isolated Ti adatom at a close-packed step edge of Ni(100)
functional: transition-state theory on r²SCAN+rVV10 with RPBE's prefactor
remark: this method missed its lab check on barriers
intralayer hop rate per path on the terrace, 25 °C: 6400 s⁻¹
intralayer hop rate per path on the terrace, 100 °C: 350000 s⁻¹
intralayer hop rate per path on the terrace, 250 °C: 3.4e+07 s⁻¹
intralayer hop rate per path on the terrace, 400 °C: 4.3e+08 s⁻¹

amorphous SnO2, reaction Sn-O + CH3OH → Sn-OCH3 + H-O of one molecule with one Sn-O bond, at one 1.92 Å bond picked for a low transition state, with the attacked Sn bonded to 6 O, and the leaving O to 2 Sn at an angle of 140° to the bond
functional: r²SCAN on r²SCAN+rVV10 geometries
remark: barely checked against measurements; a learned potential made the glass; other bonds change too; probably about 0.2 eV too low, to judge by coupled cluster on molecules; the search is unsure in glasses with a metal; includes the molecule's move from another atom, where it may react more easily; the attacked bond doesn't fully break
E<sub>TS</sub> − E(lowest state of the molecule beside the bond): 0.66 eV

magnesium oxide, N<sub>O</sub>-B<sub>Mg</sub>, charge -1, spin 1/2, about Cs symmetry, nucleus: O with 5 Mg at 1.95 to 2.05 Å, 2.81 Å from the atom with the most spin
functional: PBEsol on HSE06 geometries
remark: this charge is never the stable one
¹⁷O hyperfine coupling (A<sub>xx</sub> + A<sub>yy</sub> + A<sub>zz</sub>)/3: -36.0 MHz
anisotropic part b of the ¹⁷O hyperfine interaction (A∥ = a<sub>iso</sub> + 2b): -3.88 MHz
nuclear quadrupole coupling constant of ¹⁷O: 1.47 MHz
site spin magnetisation (Voronoi-cell integration): 0.036 electrons

RuF5* → RuF4* + F* over Al-terminated RuAl(100) in the presence of 2.8 CH3CH(CH2)CH3 per nm², 1.07 nm² surface supercell
functional: harmonic transition-state theory on r²SCAN+rVV10//rev-vdW-DF2
remark: the same calculation in rev-vdW-DF2 missed its lab check on clean surfaces' barriers; it may split as it lands; may be too fast, as any rise to the separated fragments isn't counted
log10(k<sub>f</sub>/s⁻¹) at 200 °C: 4.9
log10(k<sub>f</sub>/s⁻¹) at 300 °C: 6.4
log10(k<sub>f</sub>/s⁻¹) at 400 °C: 7.4

pristine Ti(0001), O atom (in C6H5CoO; bonded to C, and to 3 Ti of the surface) of the adsorbed product of the step CoCp(CO)2 → Co(C5H5)(CO)* + CO*, adsorbate coverage of 0.84 per nm²
functional: r²SCAN ΔSCF on r²SCAN+rVV10 geometries
remark: not checked against measurements; the product may have lower forms
E<sub>B</sub>(O 1s) plus adsorbate-free surface work function, minus E<sub>B</sub> of O bonded to C in gaseous CoCp(CO)2: -2.32 eV
initial-state part of the O 1s shift (relative to O bonded to C in gaseous CoCp(CO)2, after adding the adsorbate-free surface's work function): 0.80 eV
final-state (screening) part of the O 1s shift (relative to O bonded to C in gaseous CoCp(CO)2, after adding the adsorbate-free surface's work function): -3.12 eV

amorphous In-Ga-Zn oxide (In:Ga:Zn = 3:2:1), O atom (bonded to 2 In, 1 Ga and 1 Zn; 3.15 Å from the defect) at an O vacancy holding one H (charge -1; as H on metal; the missing O was bonded to 1 In, 2 Ga and 1 Zn; nearest metals Ga at 1.8 Å, In at 1.9 Å, Ga at 2.3 Å, Zn at 2.3 Å and Ga at 3.5 Å)
functional: LAK on r²SCAN geometries
remark: such values missed their lab check; a learned potential made the glass; metals trap two of the electrons, and in HSE06 such forms are almost never as stable as charge +1
C_Q(¹⁷O): 2.45 MHz

(101) surface of α-cristobalite SiO<sub>2</sub> with 4.9 Q³ silanols per nm², reaction Y-O-H* + SiH(NMe2)3 → Y-O-SiH(NMe2)2* + HNMe2 (next cycle's ligand exchange; following O-H* + YCp3 → O-Y(C5H5)2* + CpH and then O-Y(C5H5)2* + H2O → O-Y(C5H5)(OH)* + CpH and then O-Y(C5H5)(OH)* + H2O → O-Y(OH)2* + CpH; the grafted Y is bonded to three O and one OH of the surface), 1.63 nm² supercell
functional: r²SCAN+rVV10
remark: a surface group had already gained or lost an atom, unlike in the equation; the reference surface relaxed to a lower form; the starting fragment isn't quite the equation's
vacuum-referenced highest occupied level of the unreacted slab: -6.71 eV
pre-reaction slab LUMO (vs. vacuum): -1.49 eV
change in the supercell dipole moment along the outward surface normal from the pre-reaction surface to the TS: -0.08 e Å

Si(110) surface with all other sites capped by H, band of the Si-H stretch of SiH bonded to Ge and two Si (one mode per cell) at the reacting site after the step GeH4(g) → GeH3* + H* (at two bonded surface atoms (bare Ge and bare Ge)), cell area 1.3 nm²
functional: r²SCAN+rVV10
remark: the product may have lower forms
harmonic frequency: 2150 1/cm
Morse-estimated fundamental ν<sub>01</sub>: 2070 1/cm
harmonic frequency of the deuterated isotopologue (D replacing H): 1546 1/cm

layered hexagonal AlN kept flat, O substituting on 6.25% of the anion sites, with vacancies on 2.08% of the cation sites compensating, clamped to the wurtzite phase's (0001) plane at +3% biaxial strain, Al47N45O3 cell
functional: r²SCAN+rVV10
mean net Bader charge of Al: 2.53 e
mean net Bader charge of N: -2.53 e
mean net Bader charge of O: -1.76 e

indium nitride, Pd<sub>i</sub> center, at Δμ(Pd) = -1.53 eV vs. the element
functional: r²SCAN with HSE06 band edges
remark: an unsure finite-size correction; a lower state may be missing; not checked against measurements
formation energy at the VBM for charge state +2: 3.66 eV
formation energy at the VBM for charge state +1: 4.11 eV
defect formation energy E^f for a mid-gap Fermi level: 4.34 eV

alpha-alumina, Zn<sub>Al</sub>-F<sub>O</sub>, charge -1, spin 1/2, about C1 symmetry, nucleus: Al with 5 O at 1.83 to 2.00 Å, 3.27 Å from the atom with the most spin
functional: r²SCAN on HSE06 geometries
remark: this charge is never the stable one
site spin magnetisation (Voronoi-cell integration): 0.176 electrons

Lu-substituted polar orthorhombic Hf<sub>0.5</sub>Zr<sub>0.5</sub>O<sub>2</sub> with Lu on 6.25% of cation sites and 1.56% of the O sites vacant to compensate it, (111) film, -2% biaxial strain, Hf<sub>15</sub>Zr<sub>15</sub>Lu<sub>2</sub>O<sub>63</sub> SQS cell, homogeneous polarization switching with polar and spacer layers interchanged
functional: r²SCAN+rVV10
anion switching displacement relative to the cations (mean): 0.570 Å
path-averaged dynamical charge of the anion: -1.97 e